First-principles data

r2SCAN+rVV10 predicts that the polar Pca2₁ phase of Hf0.5Zr0.5O2 with 12.5 cat.% Lu and 12.5 cat.% Ta (fully relaxed, single Hf12Zr12Lu4Ta4O64 SQS) (remark: not checked against measurements) has a calculated band gap (counting any defect levels) of 4.00 eV.

RPBE//rev-vdW-DF2 predicts that the reaction Rh(acac)(cod)* + O* → Rh(cyclo[CH2CH2CHCHCH2CHCHCH])(acac)* + OH* on Rh(111) (acac: acetylacetonate, cod: 1,5-cyclooctadiene) has an ETS − EIS, with the reactants adsorbed separately as the initial state of 2.07 eV.

r2SCAN+rVV10 on rescaled r2SCAN geometries gives the P_i defect in CuAl2 (I4/mcm, no. 140) (additional low-lying site, P located 1.54 Å from the nearest unrelaxed Al position and adjacent to 5 Al and 2 Cu, host Al relaxed away from the lattice sites) (remark: not checked against measurements) an E − E_ref (no ZPE, ref. = most stable site in r2SCAN, with P adjacent to 4 Al) of 0.07 eV.

r2SCAN+rVV10 gives the reaction Ta(NtBu)(NMe2)3 → Ta(NtBu)(NMe2)2* + NMe2* (Ta(NtBu)(NMe2)3 = (tert-butylimido)tris(dimethylamido)tantalum) at a full inhibitor layer of (dimethylamino)trimethylsilane (bound by SiMe3(NMe2) → SiC5H14N* + ½ H2; 2.0 per nm²), less one molecule per cell, on W (110), bare (supercell area of 1.48 nm²) a QTAIM charge of the reacting W atom at the transition state of 0.40 e, a QTAIM charge of the reacting Ta atom at the transition state of 1.93 e and a QTAIM charge of the reacting N atom at the transition state of -1.21 e.

BEEF-vdW on rescaled rev-vdW-DF2 geometries gives one Br atom filling a single Sc vacancy 2.6 Å beneath the Al/Sc-terminated (111) facet of Al3Sc (optimized geometry has Br off its nominal site) (remark: the same calculation in rev-vdW-DF2 missed its lab check on pure metals) an E_sub (Br from HBr(g) − ½H2(g), Sc to Sc(s)) of 3.33 eV and an energy of segregation from the corresponding site 4.9 Å deep to this site (negative if favorable) of -1.50 eV.

DFT (r2SCAN) predicts that an O atom (bonded to 2 In, 1 Ga and 1 Zn; 2.60 Å from the defect) at an O vacancy holding two H (charge 0; as two H on metals; the missing O was bonded to 3 In and 1 Zn; nearest metals Zn at 1.9 Å, In at 2.2 Å, In at 2.2 Å, In at 2.3 Å and Zn at 3.0 Å) in InGaZnO4 in the amorphous phase (remark: not checked against measurements; a learned potential made the glass; with the core hole its sign may differ) has an initial-state O 1s core-level binding energy shift relative to the O average in the defect-free film of 0.08 eV and an O 1s BE shift (initial state only, same atom, defective minus pristine) of 0.15 eV.

hybrid DFT (HSE06) gives a nearest-neighbor Sb_Si–Si_i pair in Si (charge 0, spin 1/2, about Cs symmetry, nucleus: Si with 4 Si at 2.33 to 2.36 Å, 5.25 Å from the atom with the most spin, mean of 2 alike) (remark: the isotropic part lacks core polarization) a ²⁹Si isotropic hyperfine coupling constant of -20.3 MHz and a ²⁹Si anisotropic HFCC A_aniso (A∥ = A_iso + 2A_aniso) of -1.56 MHz.

r2SCAN+rVV10 predicts that the reaction HfCl4 → HfCl3* + Cl* at a full inhibitor layer of acetic acid (bound by AcOH → C2H3O* + O* + ½ H2; 3.9 per nm²), less one molecule per cell, on Mo (110), bare (supercell area of 1.54 nm²) (remark: not checked against measurements; from a constrained structure, not a true saddle) has a transition-state energy relative to the separated reactants of -2.74 eV and a transition-state energy difference between the inhibited and uninhibited surfaces (inhibited − uninhibited, each at its best site) of 0.44 eV.

ωB97X-D3(BJ) predicts that gaseous Mo(CO)3(PH3)⁺ (doublet, cation of: tricarbonyl(phosphine)molybdenum) has a zero-point vibrational energy (ZPVE) of 1.430 eV.

HSE06//r2SCAN+rVV10 predicts that the removal of one surface atom as GeF(g) on HF/Ge(100) at a coverage of 1.6 HF per nm², starting from the clean p(2×2) buckled-dimer surface (cell area 1.28 nm²) (remark: not checked against measurements; an upper bound) has a ΔE_rem (minimum over sites found, any ligands supplied by the surface) of 4.66 eV.

RPBE gives the Σ5 (210)[001] symmetric tilt grain boundary in fcc Cu (tensile test perpendicular to the GB plane at 0 K with fixed in-plane lattice parameters, 30-site bicrystal 3.6 Å wide at its narrowest, GBs 12 Å apart, E_cut = 520 eV) (remark: not checked against measurements; usually a few % past an instability) an ideal tensile strength (maximum normal stress) of 14.9 GPa.

transition-state theory on HSE06-D3(BJ)//r2SCAN+rVV10 gives trichloro(cyclopentadienyl)hafnium adsorbed on a-HfO2 with an OH site density of 6.7 sites/nm² (1.19 nm² slab cell, gas phase at 10 Pa) (remark: not checked against measurements; one patch of a glass that a learned potential made) a log10 of the equilibrium fractional coverage by the intact molecule at 250 °C, ignoring reactions of 0.0.